CHCHCHCHCH* + O* → CHCHCHCCH* + OH* step on the (111) surface of Cu by RPBE//rev-vdW-DF2 -> activation barrier from the separately adsorbed reactants 1.23 eV
the reaction MoO2I2* + Si* → MoO2I* + SiI* on Mo(110) by rev-vdW-DF2 (remark: this method missed its lab check) -> activation barrier from the separately adsorbed reactants 1.45 eV
the reaction CH3* + O* → CH2* + OH* on Ir(211) by rev-vdW-DF2 (remark: this method missed its lab check) -> activation barrier from the separately adsorbed reactants 1.49 eV
elementary step SiH₄(ads) + I(ads) → SiH₃(ads) + HI(ads) on the Si-terminated (10-12) surface of NbSi₂ by r2SCAN+rVV10//rev-vdW-DF2 (remark: the same calculation in rev-vdW-DF2 missed its lab check; a lower path, on which other bonds change too, may exist) -> activation barrier from the separately adsorbed reactants 1.81 eV